When BNB adsorbed on Ir(211) is calculated with optB88-vdW//rev-vdW-DF2 (remark: the same calculation in rev-vdW-DF2 missed its lab check), the reaction energy to form it from the gases BH₃, NH₃ and H₂ is -3.34 eV.

We ran RPBE//rev-vdW-DF2 on SiCl₂SiCl₃ on the Ni/Si-terminated NiSi(010) surface (b < a < c setting) (remark: the same calculation in rev-vdW-DF2 missed its lab check) and found that its reaction energy to form it from the gases HCl, SiH₄ and H₂ is -3.25 eV.

When Co(tmeda) adsorbed on Si-terminated CoSi2(111) precovered with 2.7 Co per nm² (1.12 nm² cell, tmeda: tetramethylethylenediamine) is calculated with r²SCAN+rVV10//rev-vdW-DF2 (remark: the same calculation in rev-vdW-DF2 missed its lab check on clean surfaces; may include the slab's own magnetism), the ΔE_form (ref. Co(s), CH₄(g), NH₃(g), H₂(g)) is 4.32 eV and the ΔE_ads relative to the clean surface (positive = weaker adsorption) is -0.06 eV.

We ran HSE06 (relaxed in HSE06) on O at an interstitial site in amorphous InGaZnO₄ formed by cooling at 3 K/ps (at a site where it rests at charge 0 as a peroxide ion, with O bonded to Ga at 2.02 Å, In at 2.22 Å, and O bonded to In at 2.16 Å, In at 2.24 Å, Fermi level at the conduction band minimum, against ½O2) (remark: a learned potential made the glass; not checked against measurements, and a related check on crystals missed; one site in one model) and found that its energy required to form the defect in charge state 0 is 1.28 eV, its energy required to form the defect in charge state -1 is 0.49 eV and its energy required to form the defect in charge state -2 is -0.81 eV.

We ran r²SCAN+rVV10//rev-vdW-DF2 on OSiO on Si-terminated Mo₃Si(110) (remark: the same calculation in rev-vdW-DF2 missed its lab check) and found that its reaction energy to form it from the gases H₂O, SiH₄ and H₂ is -2.54 eV.

When HCOO adsorbed on the Mo(110) surface precovered with 8.9 × 10^14 Cl atoms/cm² (1.12 nm² cell) is calculated with optB88-vdW//rev-vdW-DF2 (remark: the same calculation in rev-vdW-DF2 missed its lab check on clean surfaces; the layer rearranges into a higher form than its reference, and a lower one may exist), the reaction energy to form it from the gases H₂O, CH₄ and H₂ is 1.56 eV and the ΔE_ads relative to the clean surface (positive = weaker adsorption) is 1.81 eV.

When CH2CHCH adsorbed on Al/Co-terminated CoAl(110) is calculated with optB88-vdW//rev-vdW-DF2 (remark: the same calculation in rev-vdW-DF2 missed its lab check), the formation energy ΔE_f with respect to gaseous CH₄ and H₂ is 2.70 eV.

When a single N₂ molecule in an interstitial position in amorphous 1:5 Ga-Zn oxide (at a site beside a void where it rests at charge 0 as an N2 molecule, with N bonded to no metal, and N bonded to no metal, Fermi level at the conduction band minimum, against N2 gas) is calculated with HISS (remark: a learned potential made the glass; not checked against measurements; without dispersion; one site in one model), the energy required to form the defect in charge state 0 is 1.31 eV.

We ran RPBE//rev-vdW-DF2 on chain-C6 adsorbed on Ru(10-15) (chain-C6: a chain of bare carbon atoms) (remark: the same calculation in rev-vdW-DF2 missed its lab check) and found that its formation energy ΔE_f with respect to gaseous CH₄ and H₂ is 9.87 eV.

When chlorine substituting for oxygen in amorphous indium zinc oxide with In:Zn = 1:1 (at an O site originally bonded to Zn at 1.97 Å, In at 2.17 Å, In at 2.17 Å, In at 2.22 Å, Fermi level at the conduction band minimum, against ½Cl2 and ½O2) is calculated with HISS (remark: a learned potential made the glass; not checked against measurements; one site in one model), the energy required to form the defect in charge state +1 is 1.66 eV.

We ran HSE06 on Zn_Hf point defect close to the interface of amorphous HfO₂ on amorphous In₃GaZn₂O₈ (5.8 Å into the amorphous HfO2 from interface 2, at a site bonded to 6 O, Fermi level at the VBM of amorphous In3GaZn2O8, against hcp Zn and hcp Hf) (remark: one site in one model; a hybrid's energy for a metal is a doubtful reference; not checked against measurements) and found that its formation energy of the 0 charge state is 9.31 eV, its formation energy of the -1 charge state is 10.74 eV and its formation energy of the -2 charge state is 11.91 eV.

We ran r2SCAN on F at an interstitial site in amorphous In-Ga-Zn oxide (In:Ga:Zn = 2:3:1 at. ratio) (at a site where it rests at charge -1 as a fluoride ion, with F bonded to Zn at 2.14 Å, In at 2.20 Å, In at 2.29 Å, Fermi level at the conduction band minimum, against ½F2) (remark: a learned potential made the glass; not checked against measurements; one site in one model) and found that its energy required to form the defect in charge state -1 is -3.45 eV.